Calculated properties

- densified vitreous SiO₂, one NH3 molecule, at the minimum-energy site of one simulation cell, centre 2.12 Å from the closest atom of the guest-free glass, closest contact N···Si = 1.92 Å: rev-vdW-DF2 on r2SCAN+rVV10 geometries (remark: not checked against measurements; the glass is a bond-switching model) solution energy (relative to the free gas, negative if bound) -0.46 eV
- t-phase ZrO₂ (P42/nmc) with 6.25% Mg (cation-site basis) and 3.12% compensating O vacancies (O-site basis), lattice-matched to the polar phase's (001) plane under -2% biaxial strain, own minimum-energy orientation, cation disorder from a single Zr₃₀Mg₂O₆₂ SQS: r2SCAN+rVV10 (remark: not checked against measurements) mean high-frequency relative permittivity 4.95
- amorphous phase of InGaZnO₄ (270 K/ps quench), O atom (bonded to 2 Ga and 1 Zn; 1.95 Å from the defect) at an O vacancy holding two H (charge +2; as one H on metal and a hydroxyl; the missing O was bonded to 2 In and 1 Ga; nearest metals Ga at 1.8 Å, In at 2.4 Å, Zn at 2.9 Å, In at 3.0 Å and In at 3.7 Å): HSE06 on r2SCAN geometries (remark: such values missed their lab check; a learned potential made the glass; the sign means little, as η is near 1) ¹⁷O quadrupole coupling C_Q (eQV_zz/h) 3.34 MHz
- SF6 adsorbed on bare bixbyite Y2O3(111), coverage 0.52 per nm², intact: r2SCAN+rVV10 (remark: at best metastable, as a reacted form is lower in r2SCAN+rVV10) surface distortion energy 0.01 eV, deformation energy of the adsorbate 0.03 eV, adsorbate-surface interaction energy E_int at the adsorbed geometry -0.53 eV, non-local dispersion part of the adsorption energy -0.26 eV
- O vacancy near the amorphous Al₂O₃/amorphous InGaZn₄O₇ interface, 2.1 Å into the amorphous Al2O3 from interface 2, total charge +1, reaction: H in the O vacancy → the vacancy + H on a nearby anion: HISS + transition-state theory with a kT/h prefactor (remark: one path at one site in one model; not checked against measurements) common logarithm of the zero-point-corrected back-reaction rate in s⁻¹ at 125 °C -1.4, common logarithm of the zero-point-corrected back-reaction rate in s⁻¹ at 400 °C 4.7
- Hf₀.₅Zr₀.₅O₂:(In,Nb) in the polar Pca2₁ phase, on 12.5% and 12.5% of cation sites respectively, σ = 0, Hf₁₂Zr₁₂In₄Nb₄O₆₄ SQS (one configuration), lowest path found for P reversal of 32 f.u., no constraint on the path: HSE06 on r2SCAN+rVV10 geometries (remark: not checked against measurements) barrier height for polarization switching 34.5 meV per formula unit
- bond scission of adsorbed RuCl₄ that gives RuCl₃* and Cl* on ruthenium (0001): r2SCAN+rVV10//rev-vdW-DF2 (remark: the same calculation in rev-vdW-DF2 missed its lab check; may be bound too weakly, as this method favours another spin; it probably has a faster way to split; further bonds break past the saddle) energy barrier for the surface reaction from the adsorbed initial state 0.30 eV, saddle-point energy with respect to the gaseous reactant -6.44 eV
- wurtzite ZnS containing 16.7 at.% calcium relative to total cations, fully relaxed, single Zn₄₀Ca₈S₄₈ SQS, single domain: HSE06 hybrid DFT (remark: not checked against measurements; uncertain, as one strain is very soft) piezoelectric tensor component d31 -4.8 pm/V, piezoelectric tensor component d15 -6.0 pm/V
- a-Al₂O₃ (7.2 OH/nm²), reaction O-H* + BuCN → O-(BuCN·H)* (BuCN = pentanenitrile), A = 1.11 nm² per cell: r2SCAN+rVV10 (remark: one patch of a glass that a learned potential made; the slab has a lower form) H–N separation at the saddle point for the bond that forms 1.25 angstrom, C–O separation at the saddle point for the bond that forms 2.02 angstrom, O–H separation at the saddle point for the bond that breaks 1.22 angstrom, lower bound on the imaginary frequency of the transition state 559 1/cm, zero-point energy difference between the transition state and the separated reactants -0.03 eV
- 2H-WS₂ (P63/mmc) with a substitutional As_S density of 3.7×10²⁰ cm⁻³ (1% of the S sublattice), layered bulk, periodic dopants (q = 0), undoped r2SCAN+rVV10 cell, w/o SOC: LAK on r2SCAN+rVV10 geometries (remark: not checked against measurements) depth of the Fermi level below the VBM (pristine host, same hole density, compensating jellium) 0.277 eV
- RuAl (ruthenium monoaluminide) [Pm3̄m, no. 221], interstitial F (Fᵢ), lowest-energy site, F coordinated by 2 Al and 2 Ru, F from HF with H₂ as by-product: PBEsol on rescaled r2SCAN geometries (remark: not checked against measurements) energy of solution ΔE_sol (ZPE not included) 4.01 eV, ZPE-corrected solution energy (ZPE from r2SCAN) 3.96 eV
- cubic zinc monoselenide, interstitial N (Nᵢ): r2SCAN meta-GGA Bader charge of the N atom in charge state +1 -1.00 e, Bader charge of the N atom in charge state 0 -1.04 e, Bader charge of the N atom in charge state -1 -1.28 e
- Al,F-codoped polar orthorhombic HfO₂ (Pca2₁) with Al on 3.12% of cation sites and F on 1.56% of anion sites, unstressed, a single quasi-random Hf₃₁AlO₆₃F supercell, uniform P reversal in which polar and spacer layers trade places: DFT-LDA (remark: not checked against measurements) barrier height for polarization switching 117.5 meV per formula unit, E_reversed − E_initial (dopants fixed in place) 15.5 meV per formula unit, half the switched polarization along c 53.5 μC/cm2
- reaction of H₂O with GeH(GeH₃)(SiH₃)₂ in water to give GeH(OH)(GeH₃)(SiH₃) and SiH₄, 1 M undissociated species in pure water, implicit solvent only: ωB97M-V/SMD//B3LYP-D4 (remark: checked against only a few measurements) reaction Gibbs energy Δ_rG at 25 °C 3.4 kJ mol⁻¹, reaction electronic energy 22.1 kJ mol⁻¹
- bare W(110), (benzene)(1,3-cyclohexadiene)ruthenium adsorbed, 1.13 nm² cell: RPBE//r2SCAN+rVV10 (remark: not checked against measurements; crowded by its periodic images; the adsorbed molecule has a nearly broken bond) molecular adsorption energy, E(surface + molecule) − E(surface) − E(molecule) -1.63 eV
- inward fluorine diffusion at TiSi₂(111) (C54 phase, Si-terminated), axes a < b < c, the most weakly bound atom of an adsorbed layer of 4.4 F atoms/nm² (3 per cell), with the others left on the surface, from its most stable site on the surface to that up to 2.15 Å deep: RPBE + harmonic transition-state theory on rescaled rev-vdW-DF2 geometries and vibrations (remark: not checked against measurements; the clean surface is partly reconstructed; metastable, as a structure with another adatom moved lies lower; a lower route may have been missed; the saddle leads to a state with another adatom moved) rate constant at 200 °C expressed as log₁₀(k/s⁻¹) -22.2, rate constant at 300 °C expressed as log₁₀(k/s⁻¹) -16.3, rate constant at 400 °C expressed as log₁₀(k/s⁻¹) -12.1
- wurtzite-type GaN(0001) layer contacted on both sides by grounded MoSi₂(110) electrodes, 8 cation planes thick, tetragonal MoSi2 strained to fit the film, single domain: LDA on r2SCAN+rVV10 geometries (remark: not checked against measurements; the electrode is strained by up to 5.8%; an electrode reconstructed; an interface reacted) electric field across the film thickness (negative when opposing the polarisation) 3.2 MV/cm
- aqueous half-reaction [Mn(OH)4(H2O)2]⁻ + e⁻ ⇌ [Mn(OH)4]²⁻ + 2 H2O: ωB97M-V/SMD//B3LYP-D4 with no outer waters and a literature proton hydration energy (remark: this method missed its lab check; the method's mean absolute error on like measurements is 0.49 V; a structure keeps a stray imaginary mode) standard redox potential (vs. SHE) -0.38 V
- SiH3(NEt2) adsorbed on bare Ge(100), with buckled dimers (p(2×2)), associative (non-dissociative) adsorption at 0.78 nm⁻²: ωB97M-V//r2SCAN+rVV10 (remark: the same calculation in r2SCAN+rVV10 missed its lab check) energy of adsorption, negative when adsorption is favorable -1.57 eV
- bilayer SnS₂ in the antiparallel AbC CbA configuration, vertical pressure P_z = 8 GPa, site labels in bottom-up order, uppercase anions: optB86b-vdW (remark: not checked against measurements; sensitive to the choice of valence shells) enthalpy relative to the AbC AcB stacking configuration 515.22 meV per unit cell, distance from the top atomic plane of the lower layer to the bottom atomic plane of the upper layer 3.074 angstrom
- ZnO in the NaCl (B1) structure containing 50% calcium on the metal sites, relaxed lattice parameters and positions (zero stress), one Zn₂₄Ca₂₄O₄₈ SQS, no configurational averaging: HSE06 on r2SCAN+rVV10 geometries (remark: not checked against measurements) valence band offset relative to the wurtzite phase (anion-aligned) 0.11 eV, CBM relative to wurtzite CBM (aligned at the anions) 0.33 eV
- monoclinic (P21/c) Hf0.5Zr0.5O2, clamped to the polar phase's (111) plane at 0% biaxial strain, in its own lowest orientation, one quasi-random Hf16Zr16O64 cell: r2SCAN+rVV10 (remark: the monoclinic phase is strongly distorted) volume per cation 35.29 Å3, mean of the two in-plane normal stresses (positive in tension) 3.1 GPa
- gaseous ZnMe(NMe2), name: (dimethylamido)(methyl)zinc: ωB97X-D3(BJ) zero-point vibrational energy 3.190 eV
- the gas-phase dissociative electron attachment e⁻ + WOS2 → WOS⁻ + S: r2SCAN-D4//ωB97X-D3(BJ) (remark: not checked against measurements) thermodynamic threshold energy at 0 K 2.61 eV